Simulation summary

Calculations on CdZn7Te8 [R3m] with DFT (PBE) yield a lattice constant a of 4.406 Å, a lattice constant c of 86.56 Å, a density of 5.445 g/cm³, a mean distance to the nearest neighbour of 2.684 Å, a shortest distance from Te to its first shell of neighbours of 2.669 Å and a longest distance from Te to its first shell of neighbours of 2.845 Å.
Calculations on cubic Ag₂O with DFT (PBE) yield a lattice constant a of 4.810 Å, a density of 6.914 g/cm³, a mean distance to the nearest neighbour of 2.083 Å, a shortest distance from O to its first shell of neighbours of 2.083 Å and a longest distance from O to its first shell of neighbours of 2.083 Å. When it is measured, a = 4.72 Å (cuprite) and the density is 7.143 g/cm³.